DFT results

* In3WN5 (indium tungsten nitride) (I-42d): DFT-r2SCAN atomic volume 16.1 A^3/atom
* FeSbO4 (Cmmm): r2SCAN+U+rVV10 maximum atomic magnetic moment μ_max 4.03 μ_B, μ0M 0.00 T, FM stabilisation energy against the most favourable competing order -31.3 meV per magnetic atom
* Nb-In-Bi compound Nb6InBi (Pm-3): r2SCAN+rVV10 total magnetic moment per atom 0.09 Bohr magnetons per atom
* Li6SbH2I (Fm-3m): r2SCAN+rVV10 crystal density 3.24 g/cm³, decomposition energy ΔEd (compound minus competing phases) 60 meV atom⁻¹, cohesive energy (E_coh) 2.56 eV atom⁻¹